r2SCAN-D4//ωB97X-D3(BJ) run on e + Ta(NH2)5 → NH2 + Ta(NH2)4+ + 2e (dissociative ionization, gas phase) (remark: not checked against measurements) finished: thermodynamic threshold (T = 0 K) = 8.37 eV
transition-state theory on HSE06-D3(BJ)//r2SCAN+rVV10 run on amorphous Al2O3 film surface with an areal OH density of 7.2/nm², reaction O-H* + MoCl5 → O-MoCl4* + HCl at a full inhibitor layer of CF3COOH (bound by CF3COOH + OH* → C2O2F3* + H2O; 3.6 per nm²), 1.11 nm² supercell, gas pressure 10 Pa (remark: not checked against measurements; one patch of a glass that a learned potential made; the slab has a lower form; with estimated vibrations) finished: lg(r_net / s⁻¹) per site, competing pathways excluded, T = 250 °C = -16.2, lg(r_net / s⁻¹) per site, competing pathways excluded, T = 400 °C = -13.1, lg(r_net / s⁻¹) per site, competing pathways excluded, T = 550 °C = -11.1
HSE06 on r2SCAN geometries run on amorphous ternary oxide containing gallium and zinc in a mole ratio of 1 to 1, O vacancy holding one H (charge 0; as H on metal; the missing O was bonded to 2 Ga and 2 Zn; nearest metals Ga at 1.8 Å, Ga at 1.8 Å, Zn at 2.3 Å, Zn at 2.3 Å and Zn at 3.5 Å) (remark: not checked against measurements; a learned potential made the glass; this form is never the stable one in HSE06) finished: standard deviation of the complete electron paramagnetic resonance line shape from hyperfine coupling to indium, gallium and hydrogen nuclei = 121.9 mT, root-mean-square width of the entire electron spin resonance spectrum arising from indium, gallium and hydrogen hyperfine interactions (neglecting the nucleus that broadens it most) = 2.1 mT, unpaired-spin participation ratio relative to the cell size (about 160 atoms) = 0.026
r2SCAN run on substitutional N on the O site in amorphous In-Ga-O (In:Ga = 1:2), total charge 0, r(N–Ga) = 1.91 Å, 1.93 Å, 2.02 Å (remark: a learned potential made the glass) finished: Bader charge on that N atom = -1.18 e
rev-vdW-DF2//r2SCAN+rVV10 run on MoOCl4 on an initially clean TiO2(101) surface, anatase polymorph, adsorbed without dissociation, 0.86/nm² (remark: not checked against measurements; partly dissociated, with a bond stretched by over 18%; at best metastable, as a reacted form is lower in r2SCAN+rVV10) finished: E_slab+ads − E_slab − E_ads,free = -1.28 eV
HSE06-D3(BJ)//r2SCAN+rVV10 run on amorphous HfO2 with 6.7 OH per nm², reaction [C5H7O2]* + HfCp(NMe2)3 → NMe2* + [C5H7O2]Hf(C5H5)(NMe2)2* (HfCp(NMe2)3 = (cyclopentadienyl)tris(dimethylamido)hafnium) at a full inhibitor layer of acetylacetone (enol) (bound by Hacac + OH* → C5H7O2* + H2O; 3.3 per nm²), less one molecule per cell,, 1.19 nm² cell (remark: not checked against measurements; one patch of a glass that a learned potential made; other bonds change too) finished: reaction energy with the products still adsorbed, referenced to the separated reactants = -0.11 eV
B3LYP-D4/C-PCM run on first intermediate in the aqueous cleavage of the In-O bond of In(OH)2(H2O)-OGa(OH)2(H2O) (a cluster model of an oxide of In, Ga, Zn or Sn, such as IGZO or ITO) by H2O2 (keeping its O-O bond), 3 further explicit waters, etchant at 1 mol/L, a path on which the metal first binds the new group; at this point: with the bond whole and a new group other than water on the metal finished: In-O bond distance (bond to the leaving group) = 2.200 Å
HSE06 on r2SCAN geometries run on amorphous In-Ga-Zn-O (In:Ga:Zn = 5:1:6), O atom (bonded to 1 In and 3 Zn at 1.95 to 2.19 Å), pristine structure from quench run 4 (remark: such values missed their lab check; a learned potential made the glass) finished: C_Q(¹⁷O) = -1.86 MHz
LDA on r2SCAN geometries run on carbon (Fd-3m, No. 227), coherent twin interface on the (111) plane, 2% in-plane biaxial tension (strain) (remark: not checked against measurements) finished: fault energy per unit area = 169 mJ/m²
r2SCAN+rVV10 run on (-201)-oriented freestanding β-Ga2O3 (C2/m) film 6 cation layers thick, indexed with a = 12.2 Å, b = 3.0 Å, c = 5.8 Å, (2×1) slab, each surface with 1 adsorbed H2O per 45 Å² (remark: the same calculation in HSE06 missed its lab check; sensitive to the arrangement of H; the k-mesh can miss a band edge) finished: mean bulk-based ionization potential (IP) of the top and bottom surfaces = 7.79 eV
rev-vdW-DF2 on r2SCAN+rVV10 geometries run on single Ir atom on free-standing graphene with a single C vacancy (biaxial tension, 2%) (remark: the same calculation in r2SCAN+rVV10 missed its lab check; the saddle is unconfirmed) finished: energy of the transition state for crossing the sheet, with the free atom as zero = -7.47 eV, energy at the top of the pass-through path measured from the adatom state on the pristine monolayer = -5.82 eV
HISS run on oxygen vacancy near the a-HfO2/a-Al2O3 interface, 0.9 Å into the amorphous HfO2 from interface 1, total charge 0, reaction: among the atoms of the O vacancy + H2, a step that breaks Hf-H, Hf-H and Al-H and forms Hf-H, Hf-H and Al-H (remark: one path at one site in one model; not checked against measurements) finished: formation energy of the initial state from the neutral site and gas-phase H2 = -0.94 eV, energy of the final state with respect to the neutral site plus free H2 = -0.94 eV